RhPtO4 in Cmmm by MACE-MPA-0 (machine-learned potential) → E_form -0.78 eV/atom
phenacite-type Ge3N4, (0001) biaxial strain, ε = +2% by DFT (PBE) → V/N 13.1 Å³ per atom
CsCl-type AlCo by DFT-LDA → V/N 10.9 Å³ per atom
Al6AsSb5 in No. 8 by MACE-MPA-0 (machine-learned potential) (remark: without LO-TO splitting) → ω_max(Γ) 304 cm-1
ZnAg2SiSe4 in No. 5, C2 ordering by DFT-LDA (remark: doubtful: it includes the strain energy of another functional's geometry) → E_form -0.20 eV/atom
ScBSF4 in No. 216 by DFT (PBEsol) → directionally averaged hole effective mass (harmonic mean) 1.515 mₑ
Mo3WN4 in No. 187 by DFT (PBEsol) → density of electronic states g(E) within roughly 0.4 eV on either side of the Fermi level 0.526 states/eV per atom, total-energy difference E − E(ordered Fmm2) 0.563 meV per atom
In4Te2SeS in No. 156 by PBE+D3 (remark: doubtful: the gap is so narrow that the bands may be crossed or inverted) → calculated electronic band gap 0.11 eV
rock-salt CrN in Fm-3m, on the lattice of VN by r2SCAN meta-GGA → magnetization M 1.44 μB/atom
Al2Ga4N5Sb in No. 6 by PET-MAD-S 1.6 (machine-learned potential) → Hill-averaged shear modulus G_H 76.49 GPa, Young's modulus E in the Hill approximation 192.6 GPa
PbSi5C3Ge3 in No. 156, [1-100] axis strained uniaxially by +2.25% by MACE-MPA-0 (machine-learned potential) → ΔE vs. the undeformed cell 2.483 meV per atom, uniaxial stress σ (positive in tension) 2.073 GPa
Cs2SiCl2F4 in No. 139, (110) biaxial strain, ε = +0.5% by HSE06@PBE → calculated electronic band gap 6.98 eV
HfZrN2 in P4/nmm by DFT-LDA → density of electronic states g(E) within roughly 0.2 eV on either side of the Fermi level 0.310 states/eV per atom
Ta2Li16P8O in No. 148 by DFT (PBEsol) → calculated electronic band gap 1.78 eV
InNi4Er in No. 216 by DFT (PBEsol) (remark: doubtful) → magnetization M 0.49 μB/atom
HfZrO4 in No. 115, (001) biaxial strain, ε = +1% by HSE06@PBE → calculated electronic band gap 6.08 eV